Crystal & Case & Method & Remark & Vertical transition level relative to the valence band maximum of InP, q = 0 → -1 [eV] & Franck-Condon relaxation energy in charge state -1 after the vertical transition from 0 [eV] & Vertical transition level relative to the valence band maximum of InP, q = -1 → 0 [eV] & Franck-Condon relaxation energy in charge state 0 after the vertical transition from -1 [eV] & ΔQ = (Σ m$_{i}$ ΔR_i²)^½ between charge states 0 and -1 [amu^½ Å] \\
\hline
a P vacancy near the interface of HfO2 on In-terminated InP(001) & 2.0 Å into the InP from interface 2, the lower cation-terminated (001) face of InP against HfO2, at a site bonded to 4 In & hybrid DFT (HSE06) & one site in one model; includes a wider rearrangement of the stack; this method missed its lab check & 1.66 & 0.47 & 0.72 & 0.46 & 4.7 \\